* Ge0.90625Si0.09375/Ga0.75Al0.25As heterojunction grown on Ga0.75Al0.25As(110): HSE06 + spin-orbit coupling valence band offset of Ge0.90625Si0.09375 with respect to Ga0.75Al0.25As 0.694 eV, calculated band gap of Ge0.90625Si0.09375 0.732 eV, calculated band gap of Ga0.75Al0.25As 1.620 eV
* Ga0.125Al0.875As/germanium heterojunction grown on Ga0.125Al0.875As(110): HSE06 + spin-orbit coupling valence band offset of Ga0.125Al0.875As with respect to Ge -1.186 eV, calculated band gap of Ga0.125Al0.875As 1.983 eV, calculated band gap of Ge 0.673 eV